Crystal  Space group  Method  Predicted lowest 4f → 5d excitation energy of Eu²⁺ [eV]
Sr<sub>3</sub>(BO<sub>3</sub>)As  P6<sub>3</sub>/mmc  r2SCAN+U ΔSCF, scaled to measurement  2.32